Compound; Space group; Case; Method; Remark; Result; measured
ordered Ga₀.₅Al₁.₅O₃; P3̄m1, no. 164; -; r2SCAN; -; magnetic moment 0.00 Bohr magnetons per atom; -
Bi2O3; Cmcm; -; r2SCAN; -; formation energy per atom -1.09 eV atom⁻¹; Bi2O3 (P21/c): formation enthalpy = -573.9 kJ/mol, or -1.19 eV/atom
InGa5N4; P3m1; -; PET-MAD, harmonic, on a structure that the potential relaxed and DFT didn't; -; "lowest zone-center optical phonon frequency (MLIP, imaginary shown as negative) -17 cm^-1; ω_max(Γ) (MLIP, no LO-TO splitting) 711 cm^-1; MLIP-predicted frequency of the softest cell-doubling mode (negative for an unstable mode) -64 cm^-1; wavenumber of the largest imaginary mode from a machine-learned force field (written as negative, 0 if absent) -66 cm^-1; upper limit of the phonon spectrum predicted by an ML potential 719 cm^-1"; -
Sr₂FeGaAsO₃; P4/nmm, no. 129; double counting: following, bands: r2scan, kelvin: 600; r2SCAN+DMFT at 600 K, paramagnetic; -; "gap in the paramagnetic DMFT spectral function 0.0 eV; DMFT long-time local moment along one axis in the paramagnetic state, maximum over sites 0.53 μB; largest instantaneous local magnetic moment along one axis from DMFT 1.90 μB"; -
Na2HfS3; Fddd; -; HSE06; -; "theoretical smallest direct gap 3.02 eV; calculated density 4.29 g/cm³; energy relative to competing phases 7 meV per atom"; -
YPSe₃; P6₃/m, no. 176; -; r2SCAN+rVV10; -; formation energy per atom -1.02 eV atom⁻¹; -
ZrGe₃; Pmma, no. 51; -; r2SCAN; -; "calculated density 5.99 g/cm³; energy relative to competing phases 243 meV per atom; cohesive energy Ec 4.56 eV atom⁻¹; total density of states (TDOS) at EF 0.44 per eV per atom"; -
Cu₆Sn; P312, no. 149; -; r2SCAN; -; "calculated density 8.69 g/cm³; energy relative to competing phases 30 meV per atom; cohesive energy Ec 3.77 eV atom⁻¹; total density of states (TDOS) at EF 0.29 per eV per atom"; -
NiWSiO₆; P312, no. 149; -; r2SCAN+U; -; "calculated density 7.27 g/cm³; energy relative to competing phases 152 meV per atom"; -
HgMn₄Te₄; I4/mmm, no. 139; -; HSE06; -; "max. atomic moment 4.45 μB; magnetisation μ0M 0.00 T; lowest energy among non-FM spin configurations, referenced to FM -215 meV per magnetic atom"; -
Cs₃CdO₂(NO₃); P1̄, no. 2; -; r2SCAN; -; "calculated density 4.39 g/cm³; cohesive energy Ec 3.32 eV atom⁻¹"; -
CaFe2O4; P1; -; r2SCAN; -; "calculated density 4.01 g/cm³; energy relative to competing phases 82 meV per atom; cohesive energy Ec 5.33 eV atom⁻¹"; CaFe2O4 (Pnma): density = 4.68 g/cm³
ZrIr2Pt; P4/mmm; -; r2SCAN; -; magnetic moment 0.00 Bohr magnetons per atom; -
NbWCo₄; F4̄3m, no. 216; -; r2SCAN; -; magnetic moment 1.25 Bohr magnetons per atom; -
Sn2SiO4; R-3; -; r2SCAN+rVV10; -; theoretical band gap 2.80 eV; -
(100)-oriented Fe₄Co₃Ni surface; P2/m, no. 10; -; r2SCAN; -; γ_surf 2.47 J/m^2; -
Mo2O5; Cmmm; -; r2SCAN; -; magnetic moment 0.00 Bohr magnetons per atom; -
NaLiC₂O₄·8H₂O; P1̄, no. 2; -; r2SCAN+rVV10; -; theoretical band gap 4.09 eV; -
Zn₃RuO₅; Pmma, no. 51; -; r2SCAN; -; volume per atom 11.2 Å³/atom; -
ThTe2I2; C2/m; -; r2SCAN+rVV10; -; theoretical band gap 0.99 eV; -
Pr₂Cd₆O₈(O₂); C2/m, no. 12; -; r2SCAN; 4f moments left out; magnetic moment 0.00 Bohr magnetons per atom; -
Sc₃ZrN; P6₃/mmc, no. 194; -; r2SCAN; -; formation energy per atom -0.86 eV atom⁻¹; -
BaSO4; P4/nmm; -; diffusion Monte Carlo on cohesion (with LDA's fixed nodes, against r2SCAN+rVV10); -; diffusion Monte Carlo correction to the cohesive energy -0.15 eV atom⁻¹; -
Hf₂TiNbGa₂; Pmc2₁, no. 26; -; r2SCAN; -; "calculated density 9.60 g/cm³; energy relative to competing phases 77 meV per atom; cohesive energy Ec 5.34 eV atom⁻¹; total density of states (TDOS) at EF 0.74 per eV per atom"; -